rev-vdW-DF2 gives CCHC_ads on ruthenium (10-11) a shortest bond from adsorbate C to surface Ru of 2.07 Å, a C-C bond length within the adsorbate of 1.50 Å and a C-H bond length within the adsorbate of 1.10 Å.